r2SCAN meta-GGA predicts that orthorhombic Al4 Ca1 La1 Rh2 (space group Amm2, orthorhombic) has a field gradient Vzz (Ca) of -3.82 ×10²¹ V/m², a field gradient's asymmetry (Ca) of 0.78, a quadrupole coupling size (Ca) of 3.77 MHz, a highest NQR line (Ca) of 0.755 MHz, a field gradient Vzz (La) of 6.37 ×10²¹ V/m² and a field gradient's asymmetry (La) of 0.32. r2SCAN+U gives trigonal Ag2 F9 Fe1 Rb3 (space group P-3m1, trigonal) a field gradient Vzz (Ag) of -0.20 ×10²¹ V/m², a field gradient's asymmetry (Ag) of 0.00, a field gradient Vzz (Fe) of 0.34 ×10²¹ V/m² and a field gradient's asymmetry (Fe) of 0.00. r2SCAN meta-GGA gives monoclinic Sc5 Se2 (space group C2/c, monoclinic) a field gradient Vzz (Se) of 4.34 ×10²¹ V/m² and a field gradient's asymmetry (Se) of 0.50. r2SCAN meta-GGA gives orthorhombic Ba1 F5 In1 (space group P212121, orthorhombic) a field gradient Vzz (Ba) of 3.37 ×10²¹ V/m², a field gradient's asymmetry (Ba) of 0.48, a quadrupole coupling size (Ba) of 19.2 MHz, a highest NQR line (Ba) of 9.98 MHz, a field gradient Vzz (In) of -8.12 ×10²¹ V/m² and a field gradient's asymmetry (In) of 0.86.